tetragonal Sr2ScVO6(100) surface (No. 87) (11.1 Å thick) was studied in PBEsol, where its surface energy equals 0.9 J/m².
Within PBE, tetragonal NiGa2Se4(101) surface (No. 121) (4.9 Å thick) is found to have a surface energy of 0.4 J/m².